Computed values

Q: What does r2SCAN give for a Ga atom (bonded to 4 O; 3.70 Å from the defect) at an O vacancy holding two H (charge +2; as one H on metal and a hydroxyl; the missing O was bonded to 1 In, 1 Ga and 1 Zn; nearest metals Ga at 1.8 Å, In at 2.1 Å, Zn at 2.6 Å, Ga at 3.1 Å and Zn at 3.8 Å) in underdense amorphous InGaZnO₄ of density 4.75 g/cm³ (remark: not checked against measurements; a learned potential made the glass; without the cell's charged background, about 0.2 eV higher per unit of positive charge; with the core hole its sign may differ)?
A: The initial-state gallium 1s core-electron binding energy minus its mean value in the film without defects is 0.57 eV and the Ga 1s binding energy shift in the initial-state approximation, relative to the same atom without the defect is 0.28 eV.